{"formula": "La6GeSe3S2", "sg": "C2/m, monoclinic", "xc": "r²SCAN+rVV10", "formation energy per atom [eV per atom]": -2.15}
{"formula": "AlSbO4", "sg": "Pnc2, orthorhombic", "xc": "r2SCAN", "formation energy per atom [eV per atom]": -2.28}